First-principles data

[ωB97M-V//r2SCAN+rVV10] amorphous Al2O3 with 7.2 OH per nm², reaction C2F3O2* + H2 → CF3COOH + H* at a full inhibitor layer of CF3COOH (bound by CF3COOH + OH* → C2O2F3* + H2O; 3.6 per nm²), 1.11 nm² cell (remark: r2SCAN+rVV10 missed its lab check on layers' densities and losses; one patch of a glass that a learned potential made; the slab has a lower form): activation barrier (from the adsorbed state) = 2.04 eV, transition-state energy (relative to the separated reactants) = 1.87 eV, reaction energy (from the separated reactants to the adsorbed products) = 1.20 eV, reaction energy (from the separated reactants to the separated products) = 2.05 eV, desorption energy of the gaseous product = 0.86 eV
[r2SCAN+rVV10] low-cristobalite SiO2(101) with 4.9 F per nm², ligand transfer F* + SiCl2(CH3)2 → Cl* + SiFCl(CH3)2, which hands Cl to a top Si atom (originally bonded to 3 O and 1 F), 1.63 nm² surface cell (remark: this method missed its lab check on barriers): activation barrier (from the adsorbed state) = 1.92 eV, transition-state energy (relative to the separated reactants) = 1.51 eV, reverse barrier (from the adsorbed products) = 1.77 eV, overall barrier (largest rise from any state to a later one, desorption included) = 1.92 eV
[HSE06-D3(BJ)//r2SCAN+rVV10] Si(100)-(2×1):F with one F on each dimer atom, etch step (*Ge)2(*GeF)SiF + HF(g) → (*Ge)2SiF2 + *GeHF (HF breaking the Si-Ge dimer bond; Ge in place of three of the site's Si neighbours), 1.18 nm² surface cell (remark: r2SCAN+rVV10 missed its lab check on barriers): activation barrier (from the adsorbed state) = 1.42 eV, transition-state energy (relative to the separated reactants) = 1.07 eV, reverse barrier = 2.47 eV
[RPBE//r2SCAN+rVV10] H-covered Si0.5Ge0.5(100) surface (2×1, 1 H on each dimer atom), etch step (*Si)2(*SiH)Ge(OH) + H2O(g) → (*Si)2Ge(OH)2 + *SiH2 (H2O breaking the Ge-Si dimer bond), fourfold-coordinated Ge, initially 1.81 Å from O and 2.40/2.42/2.46 Å from its Si neighbors, 2.46 Å bond dissociates, 1.22 nm² simulation cell (remark: r2SCAN+rVV10 missed its lab check on barriers; one random arrangement of the alloy): activation barrier (from the adsorbed state) = 1.48 eV, transition-state energy (relative to the separated reactants) = 1.42 eV, reverse barrier = 1.14 eV
[r2SCAN+rVV10] clean W(110) surface, reaction toluidine → C7H8N* + H* (by C-H scission; toluidine = p-toluidine), 1.13 nm² supercell (remark: this method missed its lab check on barriers): activation barrier (from the adsorbed state) = 0.58 eV, transition-state energy (relative to the separated reactants) = -3.21 eV
[ωB97M-V//r2SCAN+rVV10] F-covered monoclinic HfO2(-111), 18.3 F atoms/nm², ligand transfer F* + Si(CH3)4 → CH3* + SiF(CH3)3, which hands CH3 to a top Hf atom (originally bonded to 5 F and 3 O), 1.31 nm² surface cell (remark: r2SCAN+rVV10 missed its lab check on barriers; a higher saddle may lie on the way; other bonds change too; the starting site has a lower form; the surface is metastable, as it has a lower form): activation barrier (from the adsorbed state) = 1.47 eV, transition-state energy (relative to the separated reactants) = 1.03 eV, reverse barrier (from the adsorbed products) = 0.91 eV
[rev-vdW-DF2//r2SCAN+rVV10] H-covered GaP(001)-2×2, reaction Al(CH3)3(g) + H* → Al(CH3)2* + CH4(g) (exchange with a surface group; the molecule's C atom bonds to the surface group's H atom, and the rest of the molecule stays on the surface) at a surface P atom, one H on each dimer, 1.18 nm² cell (remark: not checked against measurements): activation barrier (from the adsorbed state) = 0.80 eV, transition-state energy (relative to the separated reactants) = -0.12 eV, reverse barrier (from the adsorbed products) = 0.93 eV
[ωB97M-V//r2SCAN+rVV10] (100) surface of β-ZrF4, ligand transfer F* + Si(CH3)3(NMe2) → NMe2* + SiF(CH3)3, which hands NMe2 to a top Zr atom (originally bonded to 6 F), 1.54 nm² surface cell (remark: r2SCAN+rVV10 missed its lab check on barriers; a lower path may exist): activation barrier (from the adsorbed state) = 1.50 eV, transition-state energy (relative to the separated reactants) = -0.26 eV, reverse barrier (from the adsorbed products) = 0.89 eV, overall barrier (largest rise from any state to a later one, desorption included) = 1.50 eV
[optB88-vdW//r2SCAN+rVV10] hydroxylated m-ZrO2(-111) with 4.5 bridging OH/nm², reaction C6H11O* + H2O → C6H12O + OH* at a full inhibitor layer of 3-hexyne (bound by hexyne + H* → C6H11*; 3.0 per nm²), 1.33 nm² supercell (remark: r2SCAN+rVV10 missed its lab check on layers' densities and losses; the top comes before the co-reactant splits): activation barrier (from the adsorbed state) = 1.50 eV, transition-state energy (relative to the separated reactants) = 0.32 eV
[optB88-vdW//r2SCAN+rVV10] bare Ru(0001), reaction BuNH2 → C4H10N* + H* (by N-H scission; BuNH2 = butylamine), 1.01 nm² cell (remark: r2SCAN+rVV10 missed its lab check on barriers): activation barrier (from the adsorbed state) = 1.24 eV, transition-state energy (relative to the separated reactants) = -0.41 eV
[optB88-vdW//r2SCAN+rVV10] a-Si3N4 slab terminated by NH2 (4.3 nm⁻²) and NH (4.3 nm⁻²), reaction N-H* + Hf(NEtMe)4 → N-Hf(NEtMe)3* + HNEtMe (Hf(NEtMe)4 = tetrakis(ethylmethylamido)hafnium), 2.33 nm² supercell (remark: r2SCAN+rVV10 missed its lab check on barriers; its edge-sharing tetrahedra may be unusually reactive; one patch of a glass that a learned potential made; the slab has a lower form): activation barrier (from the adsorbed state) = 0.41 eV, transition-state energy (relative to the separated reactants) = -0.95 eV
[rev-vdW-DF2//r2SCAN+rVV10] otherwise H-covered Si(001)-2×1, with one Sb atom just under the site, reaction Cl* + H* → HCl(g) (recombinative desorption) at neighbouring atoms of two dimers in one row (Si-Cl and Si-H), 2.36 nm² cell (remark: r2SCAN+rVV10 missed its lab check on barriers): activation barrier = 1.83 eV, reverse barrier (from the adsorbed products) = 0.01 eV
[RPBE//r2SCAN+rVV10] fluorinated rutile SnO2(110), with 4.7 terminal F and 4.7 bridging F per nm², etch step *SnF + *O + HF(g) + HF(g) → *SnF-F + *O-H + HF(g) (HF splitting its H-F bond over SnF and O, with a second HF as the proton's relay), 1.29 nm² surface cell (remark: not checked against measurements; a higher saddle may lie on the way; sensitive to the slab's thickness; the saddle covers only a later part of the step): activation barrier (from the adsorbed state) = 1.69 eV, transition-state energy (relative to the separated reactants) = 1.59 eV
[rev-vdW-DF2//r2SCAN+rVV10] amorphous Si2N2O with 1.7 NH2, 3.4 OH and 3.4 NH per nm², reaction N-H* + SiH4 → N-SiH3* + H2, 1.18 nm² cell (remark: r2SCAN+rVV10 missed its lab check on barriers; its edge-sharing tetrahedra may be unusually reactive; one patch of a glass that a learned potential made; the slab has a lower form): activation barrier (from the adsorbed state) = 1.45 eV, transition-state energy (relative to the separated reactants) = 1.20 eV
[optB88-vdW//r2SCAN+rVV10] bare (100) face of TiN, reaction thiophene → C4H3S* + H* (by C-H scission, with the H going to the surface's N), 1.16 nm² supercell (remark: r2SCAN+rVV10 missed its lab check on barriers; its electronic state is in doubt): activation barrier (from the adsorbed state) = 1.53 eV, transition-state energy (relative to the separated reactants) = 0.47 eV
[r2SCAN+rVV10] hydroxylated wurtzite ZnO(0001) (5.6 bridging OH nm⁻²), reaction O-H* + Ga(NMe2)3 → O-Ga(NMe2)2* + HNMe2 (first ligand exchange), 1.08 nm² surface cell (remark: this method missed its lab check on barriers; a higher saddle may lie on the way; the polar slab has an unscreened field): activation barrier (from the adsorbed state) = 0.68 eV, transition-state energy (relative to the separated reactants) = -1.97 eV, reverse barrier (from the adsorbed products) = 1.12 eV, overall barrier (largest rise from any state to a later one, desorption included) = 0.87 eV
[r2SCAN+rVV10] Ge(100)-(2×1):Cl with one Cl on each dimer atom, etch step (*Ge)2(*GeCl)GeCl + Cl2(g) → (*Ge)2GeCl2 + *GeCl2 (Cl2 breaking the Ge-Ge dimer bond), 1.28 nm² surface cell (remark: this method missed its lab check on barriers; a lower path may exist; its electronic state is in doubt): activation barrier (from the adsorbed state) = 1.07 eV, transition-state energy (relative to the separated reactants) = 0.89 eV, reverse barrier = 2.63 eV, overall barrier (largest rise from any state to a later one) = 1.07 eV